At the rev-vdW-DF2 level, MgGeO₃ (space group P2₁/m, #11) (+3% uniaxial strain along [010], other dimensions held) shows a directionally averaged hole effective mass (harmonic mean) of 3.944 m_0, a strain-induced change in total energy of 8.736 meV atom⁻¹ and a tension-positive uniaxial stress of 7.803 GPa.